Computed values

When the Zr interstitial in zinc blende Si0.5Ge0.5 (an ordered alloy, in the lowest form on its migration path) is calculated with r2SCAN meta-GGA (remark: a doubtful electronic state; not checked against measurements), the relaxation volume in charge state 0 is 17.0 Å3. We ran r2SCAN meta-GGA on an O atom (bonded to 1 Ga and 2 Zn; 3.70 Å from the defect) at interstitial H (charge -1; as H on metal; nearest metals Zn at 1.7 Å, Zn at 1.8 Å, Ga at 2.5 Å, Zn at 3.1 Å and Ga at 3.3 Å) in amorphous ternary oxide containing gallium and zinc in a mole ratio of 1 to 1 (remark: such values missed their lab check; a learned potential made the glass; usually not the lowest form at this charge) and found that its ¹⁷O NMR quadrupolar coupling parameter C_Q is 3.75 MHz and its EFG asymmetry parameter η is 0.69. When the aqueous cleavage of the Ga-O bond of Ga(OH)2(H2O)-OZn(OH)(H2O)2 (a cluster model of an oxide of In, Ga, Zn or Sn, such as IGZO or ITO) by HF with H3O⁺ (3 further explicit waters, etchant at 1 mol/L, its parts already together, a path on which the metal first binds the new group) is calculated with ωB97M-V/C-PCM//B3LYP-D4 (remark: this method missed its lab check; includes the metal's uptake of water; the metal may hold too few waters; forms with a further bridge, which can be much lower, were left out), the complexation free energy at 25 °C (reactant complex minus separated reactants) is -85.2 kJ mol⁻¹, the Gibbs free energy change at 25 °C from the separated reactants to transition state 1 (Ga-F bond-forming step) is -43.8 kJ mol⁻¹, the relative Gibbs energy ΔG of the intermediate (bond uncleaved, incoming non-water group bound to the metal, 25 °C, separated reactants as zero) is -126.5 kJ mol⁻¹, the Gibbs free energy of TS2 (Ga–O bond cleavage with H transfer) relative to the separated reactants at 25 °C is -56.7 kJ mol⁻¹ and the Gibbs free energy of the product complex relative to the separated reactants at 25 °C is -105.4 kJ mol⁻¹. When the gas-phase dissociation Ni(CO)2(thf)⁻ (in loosely held pieces) → Ni(CO)2⁻ + THF (thf: tetrahydrofuran) is calculated with ωB97M-V//ωB97X-D3(BJ) (remark: not checked against measurements; the double hybrid and the other functionals disagree), the dissociation energy at 0 K is 0.31 eV. We ran DD-PBE0 on HSE06 geometries on interstitial O in rutile SnO2 (P42/mnm) (charge +1, spin 1/2, about C1 symmetry, nucleus: Sn with 6 O at 2.06 to 2.07 Å, 4.27 Å from the atom with the most spin) (remark: the isotropic part lacks core polarization) and found that its a_iso(¹¹⁹Sn) is 6.72 MHz and its axial hyperfine parameter b(¹¹⁹Sn) in A∥ = a + 2b is -0.32 MHz. When a shorted HfO2-based FeCAP (Pca21 phase, (001) orientation) with NiSi2(001) electrodes terminated by nickel (8 cation planes thick, fluorite-type NiSi2 strained to fit the film, abrupt single-domain model, polarization counted from cubic fluorite) is calculated with r2SCAN+rVV10 (remark: not checked against measurements; the electrode is strained by up to 6.7%), the film-center-to-bulk ratio of out-of-plane polarization is 107 %. When the SiHCl2 + F channel of gas-phase SiHFCl2 dissociation is calculated with r2SCAN-D4//ωB97X-D3(BJ) (remark: not checked against measurements), the dissociation energy at 0 K is 6.47 eV. When polar o-Hf0.5Zr0.5O2 co-doped on the cation sublattice with Ga (3.12%) and Ta (3.12%) (stress-free, one quasi-random Hf15Zr15GaTaO64 cell, uniform polarization reversal with the polar and spacer layers swapping roles) is calculated with GGA-PBEsol (remark: the same calculation in r2SCAN+rVV10 missed its lab check; another path to the same state is lower; real films switch at far lower fields), the E_c,int from the path's maximum slope, forward direction is 13.6 MV/cm and the ideal coercive field from the steepest point of the switching energy profile, backward is 13.8 MV/cm. We ran scalar-relativistic r2SCAN on the isolated neutral Ru–Re diatomic system (lowest electronic state found, spin-unrestricted) and found that its number of unpaired electrons (n_α − n_β) at r = 1 Å is 3, its number of unpaired electrons (n_α − n_β) at r = 1.1 Å is 3, its number of unpaired electrons (n_α − n_β) at r = 1.2 Å is 3, its number of unpaired electrons (n_α − n_β) at r = 1.3 Å is 3, its number of unpaired electrons (n_α − n_β) at r = 1.4 Å is 3 and its number of unpaired electrons (n_α − n_β) at r = 1.5 Å is 3. When an O atom (of a hydroxyl; neighbours Zn at 2.05 Å (which has 4 O), Zn at 2.09 Å (4 O), Zn at 2.13 Å (5 O); H at 0.968 Å; 0.97 Å from the defect) at interstitial H (charge +1; as a hydroxyl; nearest metals Zn at 2.3 Å, Zn at 2.4 Å, Zn at 2.5 Å, Zn at 2.6 Å and Zn at 2.7 Å) in amorphous ternary oxide containing indium and zinc in a mole ratio of 1 to 3 (1 eV broadening, energy scale calibrated to ZnO's measured peak) is calculated with LAK with a full core hole on r2SCAN geometries (remark: not checked against measurements; a learned potential made the glass), the absolute height of the 1st of 2 peaks in the oxygen K-edge absorption spectrum is 1.19 Mb and the σ_abs at O K-edge peak 2 of 2 is 1.06 Mb. We ran r2SCAN meta-GGA on Mn segregant at the Ta-terminated Rh(111)/WC-type TaN(0001) coincidence interface (substituting on the most compressed Rh site, one solute atom per 1.00 nm², matched at 16:13 surface cells, rotated by 13.9°, TaN strained by 1.5% and 1.5%) (remark: not checked against measurements; an idealized interface, with no sites tried inside the TaN) and found that its segregation energy from substitutional solution in bulk rhodium (negative when the solute is bound) is 0.02 eV. When F on O's site next to a vacancy of O in monoclinic HfO2 (P21/c) (on the O site with 3 Hf neighbours at a mean 2.08 Å and the O site with 3 Hf neighbours at a mean 2.08 Å, net spin 1 μB at charge +2 and 0 μB at charge +1, in a metastable form at charge +1) is calculated with HSE06 hybrid DFT (remark: the pair isn't bound at some charges), the (+/2+) level relative to the valence band maximum is 3.94 eV and the (+/2+) level's depth below the conduction band minimum is 1.78 eV.